We ran HSE06 on Pb2CdSSe2 (I4mm) (-1.6% biaxial strain in the (001) plane) (remark: doubtful) and found that its calculated band gap is 0.24 eV. When BiBr3 (R-3) is calculated with HSE12, the calculated band gap is 3.92 eV. We ran HSE06 on tetragonal Pt₂CoAl₄ (P4/mmm) (remark: without LO-TO splitting) and found that its highest Γ-point phonon frequency is 363 cm^-1. When tetragonal MnCu₅As (P4/mmm) (under 5 GPa) is calculated with r2SCAN, the net magnetization is 0.63 Bohr magnetons per atom. When tetragonal Hg₃S₂Se (I4̄m2) is calculated with SG4, the V/N is 26.6 A^3/atom. We ran HSE06 on trigonal AlB₂N₂P (P3m1) (under 2 GPa) and found that its calculated band gap is 0.97 eV. When C4SO7 (R3) is calculated with HSE06, the calculated band gap is 3.57 eV. We ran MACE-MPA-0 (machine-learned potential) on orthorhombic Cu₂CrGeSe₄ (Pmn2₁) and found that its formation energy from the elements is -0.23 eV atom⁻¹.